DFT results

the gas-phase reaction NbEt5 → NbEt4 + Et by r2SCAN-D4//PBE0-D3(BJ) (remark: not checked against measurements) => bond dissociation energy at 298 K (as an enthalpy) 171.4 kJ/mol
gas-phase reaction MoOF4 + SiH3OH → Mo(OSiH3)(OH)F4, second reactant: a molecular model of a lone silanol, in its smallest model; surface modeled: silica by transition-state theory with Eckart tunneling on ωB97M-V//ωB97X-D3(BJ) (ωB97X-V for some structures) (remark: not checked against measurements) => log10 of the per-collision reaction probability at 100 °C in the high-pressure limit -18.1, log10 of the per-collision reaction probability at 200 °C in the high-pressure limit -15.5, log10 of the per-collision reaction probability at 300 °C in the high-pressure limit -13.8, log10 of the per-collision reaction probability at 400 °C in the high-pressure limit -12.6
gas-phase reaction AsH2(tBu) → AsH3 + Me2C=CH2 by PBE0-D3(BJ) (remark: not checked against measurements) => enthalpy of reaction at 298 K 88.7 kJ/mol, entropy of reaction, ΔS_rxn (T = 298 K, P = 1 bar) 158 J/(mol K)
amorphous multicomponent oxide with In, Ga and Zn cations in a mole ratio of 2:1:1, O atom (bonded to 2 In, 1 Ga and 1 Zn at 1.82 to 2.44 Å), melt-quench model no. 2, without defects by r2SCAN with semicore states (remark: such values missed their lab check; a learned potential made the glass) => ¹⁷O C_Q 4.82 MHz